Calculated properties

Calculations on ScBe2SmS5 in Cm, No. 8 with r2SCAN+rVV10 yield a density of 3.80 g/cc and a ΔE vs. competing phases of 42 meV/atom. Calculations on WMn2O7 in P21, No. 4 with r2SCAN+U+rVV10 (remark: the magnetic order is undecided) yield a total magnetic moment per atom of 0.07 μ_B/atom. Calculations on Bi2FePdO6 in Pc with r2SCAN+U+rVV10 yield a density of 8.07 g/cc. Calculations on Zn2WO5 in P21/c with DFT-r2SCAN yield a calculated E_gap of 2.79 eV.